Computed values

Compound  Symmetry  System  Method  Remark  Result
MnPt3Sb8 (0001)  R-3, No. 148  7.4 Å film  HSE06  not the ground state  work function 4.6 eV
PbAlO3  Pm-3m, No. 221  -  HSE06  -  computed band gap 0.0 eV
Ca2MgS3 (001)  Immm, No. 71  11.6 Å film  HSE06  -  electron affinity 1.5 eV
La3Ni3Ge2  Cmcm  (110) surface, 7.8 Å film  LDA  -  density of states within about 0.2 eV of the Fermi level 0.747 states/eV per atom
delta-Pd2Al3  -  point defect Zr(Al) (6-fold site), 11.1% Zr  optB88-vdW  -  density of states within about 0.4 eV of the Fermi level 0.336 states/eV per atom
GaAl4B3N8  Cm, No. 8  point defect N(i)^{×}, 48-atom cell  rev-vdW-DF2  -  computed widest gap near the Fermi level 3.048 eV; computed gap between filled and empty levels 0.592 eV
SrPdSb  P63/mmc, No. 194  point defect Pb(Sb), 1 in 8  BEEF-vdW  -  density of states within about 0.4 eV of the Fermi level 0.714 states/eV per atom
V2Ir3Al  P4/mmm, No. 123  point defect Zn(Al), 1 in 4  r²SCAN+SOC  -  density of states within about 0.4 eV of the Fermi level 0.781 states/eV per atom
ordered In0.5Ga0.5Se  C2/m, No. 12  -  HSE12  -  computed smallest direct gap 1.798 eV
CsPO2H2  Pnma, No. 62  point defect Si(P), 1 in 8  HSE06  -  computed widest gap near the Fermi level 4.802 eV; computed gap between filled and empty levels 1.642 eV; net spin moment of the cell 1 μB; largest spin moment on one atom 0.253 μB
beta-As2Te3  R-3m  Br substituting for As, 1 in 14  r²SCAN+D3(BJ)  -  lattice constant a 4.092 Å; lattice constant c 29.51 Å; mean distance from the doped site to its 6 nearest neighbours 3.416 Å; change in volume per atom 1.603 %
TiTaSnTe6  P1, No. 1  -  HISS  -  computed band gap 0.0 eV
Mn2FeGa (110)  F-43m, No. 216  4.0 Å film  HISS  doubtful: it includes the strain energy of another functional's geometry  surface energy 0.5 J/m²
Ni3Au2CuSn6  P-31m, No. 162  -  r²SCAN+rVV10  -  density of states within about 0.4 eV of the Fermi level 0.403 states/eV per atom
Fe4NiPt5Cu2  I4/mmm  -  EAM (force field)  -  volume 12 Å³ per atom
GdSeO3Cl  Pnma, No. 62  point defect F(O) (2-fold site), 1 in 12  r²SCAN  -  net spin moment of the cell 29 μB; largest spin moment on one atom 6.919 μB
Zr2S3Se  Pmn21  -  LDA  -  electron effective mass 0.67 electron masses
CsC (010)  Pnma, No. 62  9.8 Å film  PBEsol  doubtful: the cells may differ in a second way, such as a distortion that only some of them made, so their differences needn't come from the stated change  ionization energy 2.8 eV
BaSrCuGe  -  (11-20) film, about 9 Å thick (on the ordered crystal's own axes), with Li for the outermost Ba  HSE06  doubtful  magnetic moment 0.1 μB per atom
ZnSn2Bi (11-20)  R3m, No. 160  6.5 Å film  TASK  -  work function 4.1 eV
TiNiGe  -  (110) film, about 8 Å thick (on the ordered crystal's own axes), with Si for the outermost Ge  HSE06  -  computed band gap 0.4 eV
ScInSi2O7  Imma  -  PBEsol  -  mean electronic relative permittivity 4.335; long-wavelength refractive index (mean over directions) 2.082
Sr3Al2Si2  C2/m, No. 12  point defect Sn(Al), 1 in 10  PBEsol  -  density of states within about 0.4 eV of the Fermi level 0.376 states/eV per atom
Mg6LaCu2  P4/mmm, No. 123  -  r²SCAN+rVV10  doubtful: it includes the strain energy of another functional's geometry  formation energy -0.1 eV per atom